Calculated properties

| Crystal | Case | Method | Remark | Result |
|---|---|---|---|---|
| single gas-phase pair of neutral Li and Sb atoms | state: lowest found, energy reference: free atoms | scalar-relativistic ωB97M-V | not checked against measurements | interaction energy (0.35 Å apart) 893.5 eV; interaction energy (0.4 Å apart) 637.1 eV; interaction energy (0.45 Å apart) 470.5 eV; interaction energy (0.5 Å apart) 357.8 eV; interaction energy (0.6 Å apart) 217.3 eV; interaction energy (0.7 Å apart) 133.9 eV |
| H:Si(001)-2×1 | reaction GeCl2(g) + H* → GeHCl2* (insertion in a surface bond) at a surface Ge atom next to Ge, 2.36 nm² supercell | r2SCAN+rVV10 | its k-points omit Γ, so the gap may be too wide | highest occupied level of the slab (before the step, relative to vacuum) -5.38 eV; lowest unoccupied level of the slab (before the step, relative to vacuum) -3.39 eV |
| the reaction Ir(MeCp)(cod)* → Ir(cyclo[C(CH2)CHCHCHCH])(cod)* + H* on Ir(111) precovered with 0.6 (MeCp) per nm² | 1.61 nm² cell, cod: 1,5-cyclooctadiene | optB88-vdW//rev-vdW-DF2 | the same calculation in rev-vdW-DF2 missed its lab check on clean surfaces' barriers | activation barrier from the adsorbed reactant 0.91 eV |
| a-InGaZnO$_{4}$ surface, OH coverage 6.9 nm⁻² | reaction O-H* + O-SiHCl2* → (O)2SiHCl* + HCl (later ligand exchange; following O-H* + SiHCl3 → O-SiHCl2* + HCl; the grafted Si is bonded to one O of the surface), 1.16 nm² surface cell | HSE06-D3(BJ)//r2SCAN+rVV10 | r2SCAN+rVV10 missed its lab check on barriers; may be largely strain; one patch of a glass that a learned potential made; the saddle covers only part of the step | activation barrier 0.62 eV; reverse barrier (from the adsorbed products) 0.85 eV |